formula	space group	case	method	remark	formation energy from the elements [eV per atom]
LuAlS₃	C2/m, No. 12	-	RPBE	doubtful: it includes the strain energy of another functional's geometry	-1.4
B3As3N8	Pm	-	DFT-LDA	doubtful: it includes the strain energy of another functional's geometry	-0.2
Ni₃HgO₄	Pm-3n, No. 223	-	GGA-PBEsol	doubtful: it includes the strain energy of another functional's geometry	-0.6
C14 ScFe₂	-	ferromagnetically ordered	r²SCAN	doubtful: it includes the strain energy of another functional's geometry	-0.1